Within r²SCAN, a Ge_{O} center (next to 2 V) in cubic V2HfO7 (space group Pa-3) (1 in 28) (remark: doubtful: differences from other cells or methods may come from unequal k-meshes, smearings or other settings) is found to have a highest spin magnetic moment among all atomic sites of 0.497 μ_B.
Cd3Hg2S3Se2 (space group C2) was studied in OFR2 (remark: doubtful: the gap is so narrow that the bands may be inverted), where its effective mass of electrons equals 0.04 m₀.
K replacing Rb in rubidium tin bromide (RbSn2Br5) (space group Fmmm, No. 69) (1 in 4) was studied in HSE06, where its substitutional energy equals 0.13 eV.
tetragonal GaNi6Ta (space group P4/mmm) was studied in WC, where its DOS near EF (about ±0.4 eV) equals 0.422 states/eV per atom.
Within r²SCAN, CaFeRuSiP (space group Imm2) is found to have a DOS near EF (about ±0.4 eV) of 0.598 states/eV per atom and a CaFe2SiP–CaRu2SiP mixing energy (I4mm endmembers as reference) of 29.57 meV/atom.
Within GGA-PBEsol, a Ni_{Cu} center (site 3 of 3) in triclinic Cu5Si2S7 (space group P1) (1 in 10) is found to have a substitutional energy of 0.22 eV.
Within SevenNet-l3i5 (machine-learned potential), orthorhombic AlCoMnB2 (space group Amm2) is found to have a cell volume per atom of 9.1 Å^3/atom.
Within MACE-MPA-0+D3(BJ) (machine-learned potential), a two-dimensional (2D) nanosheet of monoclinic BiSbSeTe2 (space group Cm) (2 layers) is found to have an energy of cleavage of 0.44 J/m^2.
A two-dimensional (2D) nanosheet of tetragonal Hf3Te2 (space group I4/mmm) (1 layer) was studied in HSE06+D3(BJ), where its vacuum work function equals 4.02 eV.
Within HSE06, a Sb_{Si} center (site 2 of 2) in rhombohedral Ti2Si2MoC5 (space group R3m) (1 in 8) is found to have a DOS near EF (about ±0.4 eV) of 0.191 states/eV per atom.
A Zr_{Mg} center (11-fold site) in beta′-Mg9Si5 (1 in 18) was studied in HSE06, where its DOS near EF (about ±0.4 eV) equals 0.212 states/eV per atom.
An Al_{V} center (4-fold site) in tetragonal VSc2O5 (space group I-4) (1 in 5) was studied in HLE17, where its net μ_spin per cell equals 2.995 μ_B and its highest spin magnetic moment among all atomic sites equals 0.877 μ_B.
An Au_{Rh} center in rhombohedral NiRh3La2 (space group R-3m) (1 in 12) was studied in TM (remark: doubtful: it includes the strain energy of another functional's geometry), where its substitutional energy equals 0.09 eV.
Within r²SCAN, monoclinic Mg2HgSeSTe (space group Cm) is found to have an E_form of -1.00 eV atom⁻¹.
Within HSE06, SrAg3Al2 (space group P6/mmm) is found to have a DOS near EF (about ±0.4 eV) of 0.384 states/eV per atom.
A thin film exposing the (001) face of Mo2Nb2Zr (about 9 Å thick (on the ordered crystal's own axes), with W for the outermost Mo) was studied in LDA, where its vacuum work function equals 4.76 eV.